Computed values

* (110) zinc-blende aluminum antimonide surface, d_slab = 15.2 Å: WC (remark: doubtful: it includes the strain energy of another functional's geometry) surface energy σ 0.64 J/m2
* VSe2 [P-3m1], sheet, 1 layer: PBE+D3(BJ) (remark: not the ground state) cleavage energy 0.60 J/m2